Simulation summary

formula  space group  case  theory  remark  avg. NN distance rNN [Å]  slab thickness between the outermost nuclei [Å]  smallest interatomic separation [Å]
Y3MnAl3Ge2(10-10) surface  P-62m, hexagonal  thickness t = 6.0 Å  DFT (r2SCAN)  not the ground state  2.742  4.874  2.674